DFT results

We ran PET-OMat-S (machine-learned potential) on Hf₃Nb₂O₁₀ [R-3m, rhombohedral] and found that its lowest optical phonon at the zone centre (negative if imaginary) is 72.61 cm⁻¹.
We ran DFT (PBEsol) on Cr3Fe7Ni2Pd2 [P4mm] (remark: doubtful) and found that its energy of formation is 0.09 eV per atom.
We ran PET-OMat-S (machine-learned potential) on Cd₃HgZn₄Se₈ [R3m, rhombohedral] and found that its energy of formation is -0.59 eV per atom.
When Zr₂NbSb [P4/mmm, tetragonal] is calculated with rSCAN, the volume is 21.1 Å³ per atom.